Calculations on PdGeO₃ (space group Pmma, no. 51) with r2SCAN+rVV10 yield a density of 6.09 g/cm³, an energy above competing phases of 174 meV/atom and a cohesive energy of 4.62 eV/atom.